{"formula": "La2O3", "sg": "R-3c", "xc": "r²SCAN", "mean Bader basin volume (La) [Å³]": 19.7, "mean Bader basin volume (O) [Å³]": 16.2}
{"formula": "Hf3Zr3MnTe2", "sg": "P-62m, No. 189", "xc": "r²SCAN", "sizes of spin moments (with spin-orbit coupling, Mn) [μB]": 2.57, "net spin moment (with spin-orbit coupling) [μB per formula unit]": 2.57}
{"formula": "MgMnSe2", "sg": "R-3m, No. 166", "xc": "r²SCAN", "electrons per atom (filled shells, Mn 3d)": 5.3, "band centre from the valence band top (filled shells, Mn 3d) [eV]": -2.97, "electrons per atom (filled shells, Se 4p)": 5.3, "band centre from the valence band top (filled shells, Se 4p) [eV]": -2.78}
{"formula": "LaSc3Ga4", "sg": "Pmma, No. 51", "xc": "r²SCAN", "interband ε2 (0.5 eV)": 43, "interband ε2 (0.75 eV)": 41, "interband ε2 (1 eV)": 33, "interband ε2 (1.25 eV)": 30, "interband ε2 (1.5 eV)": 27, "interband ε2 (2 eV)": 25}
{"formula": "Na2CoS2", "sg": "Ibam, No. 72", "xc": "r²SCAN", "mean Bader basin volume (Na) [Å³]": 9.8, "mean Bader basin volume (Co) [Å³]": 12.3, "mean Bader basin volume (S) [Å³]": 34.6}
{"formula": "zirconium titanate (ZrTiO4)", "sg": "C2/m, No. 12", "xc": "r²SCAN", "quadrupole coupling size (Ti) [MHz]": 10.8, "highest NQR line (Ti) [MHz]": 2.25}
{"formula": "Tl3OF", "sg": "P21/m", "xc": "r2SCAN+rVV10", "electrons per atom (filled shells, Tl 6s)": 1.6, "band centre from the valence band top (filled shells, Tl 6s) [eV]": -4.24, "electrons per atom (filled shells, Tl 6p)": 0.9, "band centre from the valence band top (filled shells, Tl 6p) [eV]": -3.16, "electrons per atom (filled shells, O 2p)": 4.9, "band centre from the valence band top (filled shells, O 2p) [eV]": -2.13}
{"formula": "C9H20Cl2N2O5Pt", "sg": "P-1", "xc": "r2SCAN+rVV10", "mean electron mass [m_e]": 2.20}
{"formula": "huntite-type neodymium gallium borate", "xc": "HSE", "remark": "4f levels left out", "calculated band gap [eV]": 6.6}
{"formula": "BiGaTe2", "sg": "R-3m, No. 166", "xc": "HSE", "calculated least direct gap [eV]": 0.36, "calculated band gap with spin-orbit coupling [eV]": 0.00}
{"formula": "lead bromoiodide (PbIBr)", "sg": "Pnma, No. 62", "xc": "r2SCAN+rVV10", "band centre from the valence band top (filled shells, Br 4p) [eV]": -2.02}
{"formula": "NdNiIn", "sg": "P-62m", "xc": "r²SCAN", "reflectance (450 nm) [%]": 53, "reflectance (550 nm) [%]": 57, "reflectance (633 nm) [%]": 56, "reflectance (650 nm) [%]": 55}